When B4 Ho1 Mo1 [Pbam] is calculated with r²SCAN, the NN B–B separation is 1.76 Å, the shortest Mo–B bond length is 2.36 Å and the shortest Ho–B bond length is 2.66 Å.